LAK predicts that InYAl in P63/mmc, hexagonal has a density of states N(E) averaged over approximately E_F ± 0.2 eV of 0.371 states/eV per atom. HSE predicts that Na2MoOF5 in I4mm, tetragonal has a magnetic moment of 0.1 μ_B/atom.